Q: What does r2SCAN meta-GGA give for the (110) facet of FeCo<sub>2</sub>Pt<sub>3</sub>Ni<sub>2</sub> (P4mm) (5.7 Å thin film)?
A: The surface energy is 2.22 J/m2.

Task: estimate the r2SCAN+SOC result for the (10-10) surface of Sc3Au2CuZn3 (P-62m) (12.2 Å film) (remark: doubtful: it includes the strain energy of another functional's geometry).
Answer: surface energy 1.63 J/m2

Task: estimate the r2SCAN+SOC result for the (100) facet of SrMg<sub>2</sub>PtGa (I4mm) (6.6 Å thin film) (remark: doubtful: it includes the strain energy of another functional's geometry).
Answer: surface energy 0.94 J/m2

Task: estimate the rMS-RPBEl result for the (110) facet of VTiSi<sub>4</sub> (F222) (6.0 Å thin film) (remark: doubtful: it includes the strain energy of another functional's geometry).
Answer: surface energy 2.37 J/m2

Task: estimate the r2SCAN meta-GGA result for the (010) facet of LaO<sub>2</sub> (C2/m) (8.2 Å thin film).
Answer: surface energy 1.04 J/m2

Task: estimate the r2SCAN+SOC result for the (100) facet of HfZrAs<sub>2</sub>S<sub>2</sub> (Imm2) (7.1 Å thin film) (remark: doubtful: it includes the strain energy of another functional's geometry).
Answer: surface energy 1.36 J/m2

Q: What does r2SCAN meta-GGA give for the (110) facet of Ru<sub>4</sub>GeSi<sub>3</sub> (P4/mmm) (4.1 Å thin film)?
A: The surface energy is 1.77 J/m2.

Q: What does PET-OMAD-S (machine-learned potential) give for the (100) surface of matlockite-type BaFI (P4/nmm) (11.5 Å film)?
A: The surface energy is 0.32 J/m2.

Q: What does r2SCAN+rVV10 give for the (11-20) surface of La2PAs (R-3m) (4.3 Å film) (remark: doubtful: it includes the strain energy of another functional's geometry)?
A: The surface energy is 1.13 J/m2.

Q: What does r2SCAN meta-GGA give for the (110) facet of Ti<sub>3</sub>TaRu<sub>4</sub> (P4/mmm) (4.3 Å thin film)?
A: The surface energy is 2.50 J/m2.

Q: What does TPSS give for the (100) facet of Cd<sub>2</sub>HgS<sub>2</sub>Te (Imm2) (12.9 Å thin film) (remark: doubtful: it includes the strain energy of another functional's geometry)?
A: The surface energy is 0.19 J/m2.

Task: estimate the DFT-LDA result for the (10-11) facet of BaZn<sub>2</sub>Sb<sub>2</sub> (P-3m1) (10.5 Å thin film) (remark: doubtful: it includes the strain energy of another functional's geometry).
Answer: surface energy 0.36 J/m2

Task: estimate the r2SCAN meta-GGA result for the (010) facet of LaCo<sub>2</sub>Ga<sub>5</sub> (Immm) (17.1 Å thin film).
Answer: surface energy 1.36 J/m2

Task: estimate the vdW-DF-cx result for the (110) surface of Ta3W2Mo (P4/mmm) (6.8 Å film) (remark: doubtful: it includes the strain energy of another functional's geometry).
Answer: surface energy 3.48 J/m2

Q: What does r2SCAN meta-GGA give for the (100) facet of MgCd<sub>2</sub>Hg<sub>2</sub>S<sub>5</sub> (Imm2) (6.2 Å thin film)?
A: The surface energy is 0.44 J/m2.

Q: What does r2SCAN meta-GGA give for the (11-20) facet of CoAg<sub>3</sub>Al<sub>3</sub> (R3m) (4.3 Å thin film)?
A: The surface energy is 1.15 J/m2.

Q: What does HSE06 hybrid DFT give for the (110) facet of TaMo<sub>3</sub> (Fm-3m) (6.7 Å thin film) (remark: doubtful: it includes the strain energy of another functional's geometry)?
A: The surface energy is 3.35 J/m2.

Q: What does r2SCAN meta-GGA give for the (100) surface of V5Au (Cmmm) (6.5 Å film)?
A: The surface energy is 2.59 J/m2.

Task: estimate the r2SCAN meta-GGA result for the (110) facet of Ta<sub>5</sub>Mo<sub>4</sub>Ni (P4/mmm) (9.0 Å thin film).
Answer: surface energy 2.74 J/m2

Q: What does DFT-LDA give for the (11-20) LuLi2KSb2 surface (P-3m1, #164) (film 11.5 angstroms in thickness) (remark: doubtful: it includes the strain energy of another functional's geometry)?
A: The surface energy is 0.59 J/m2.

Task: estimate the sX-LDA result for the (11-20) facet of MgZn<sub>3</sub>Te<sub>4</sub> (P3m1) (10.8 Å thin film) (remark: doubtful: it includes the strain energy of another functional's geometry).
Answer: surface energy 0.35 J/m2

Task: estimate the HISS result for the (010) facet of MgBeSe<sub>2</sub> (Cm) (5.8 Å thin film) (remark: doubtful: it includes the strain energy of another functional's geometry).
Answer: surface energy 0.49 J/m2

Task: estimate the vdW-DF-cx result for the (010) facet of TaWSi (Ima2) (9.0 Å thin film) (remark: doubtful: it includes the strain energy of another functional's geometry).
Answer: surface energy 3.49 J/m2

Task: estimate the r2SCAN meta-GGA result for the (100) surface of Ti2Mo2N3 (I4/mmm) (10.5 Å film).
Answer: surface energy 1.82 J/m2